With r²SCAN+rVV10, we obtain for InNaGeSe4 (space group P21/c) a net magnetization of 0.00 μB/atom.
Calculations on Rb2BaTa2O7 (space group I4/mmm) with DFT-r2SCAN yield a net magnetization of 0.00 μB/atom.
Calculations on Pd7Rh (space group Fm-3m) with DFT-r2SCAN yield a net magnetization of 0.54 μB/atom.
Calculations on TaZrN (space group P3m1) with DFT-r2SCAN yield a net magnetization of 0.00 μB/atom.
With DFT-r2SCAN, we obtain for CoAlSi (space group F-43m) a net magnetization of 0.00 μB/atom.
With DFT-r2SCAN, we obtain for In4Pd15Tm (space group P4/mmm) (remark: 4f moments left out) a net magnetization of 0.00 μB/atom.
Calculations on Ni2CuO4 (space group Fd-3m) with DFT-r2SCAN yield a net magnetization of 0.14 μB/atom.
With DFT-r2SCAN, we obtain for Sc3SiN2 (space group P63/mmc) a net magnetization of 0.00 μB/atom.
Calculations on LaCO (space group C2/m) with r²SCAN+rVV10 yield a net magnetization of 0.00 μB/atom.
With DFT-HSE06, we obtain for ordered Mg0.8Hg0.2S (space group I-4) a net magnetization of 0.00 μB/atom.
Calculations on β-AlCaNaF6 with DFT-r2SCAN yield a net magnetization of 0.00 μB/atom.
Calculations on ZrS (space group P63/mmc) with r²SCAN+rVV10 yield a net magnetization of 0.00 μB/atom.